First-principles data

compound	system	theory	remark	adsorption energy ΔE_ads of NH3 on the bare slab, normalized per pair of surface charges added (negative if stabilizing) [eV]
isolated slab with 8 metal-atom layers built from bulk ferroelectric Pca21 ZrO2 in the (011) orientation	polar axis c, with 1 × (NH2⁻ added on the positive face and H⁺ added on the negative face) per 38 Å² cell	one-shot HSE06 on r2SCAN+rVV10 orbitals and geometries	not checked against measurements; rough, as the bare film leaves this phase	0.099